According to HISS, a substitutional fluorine impurity (F_O) in amorphous In-Ga-Zn-O of composition In:Ga:Zn = 2:1:1 (O site, host distances d(O–Ga) = 1.86, 1.88 Å, d(O–Zn) = 2.10 Å, d(O–In) = 2.14 Å, EF = E_CBM, μ = ½E(F2) and ½E(O2)) (remark: a learned potential made the glass; not checked against measurements; one site in one model) has a defect formation energy E^f[X^q] for q = +1 of 0.37 eV.